Calculated properties

Pb$_{3}$CdS$_{2}$Se$_{2}$ (space group R$\bar{3}$m); LDA (remark: doubtful); electron effective mass: 0.21 m₀
Ti$_{6}$O (space group P$\bar{3}$1m), +3.6% uniaxial deformation along [0001], cell otherwise fixed; PBEsol; lowest q = 0 optical phonon frequency ν$_{opt}$ (minus sign if imaginary): 136.3 cm⁻¹
Bi$_{2}$O$_{2}$Te (space group Fmmm); LDA; volume: 19.3 Å3/atom
W$_{2}$MoS$_{6}$ (space group Cm), (001) biaxial strain, ε = +1.2%; rVV10; volume: 18.9 Å3/atom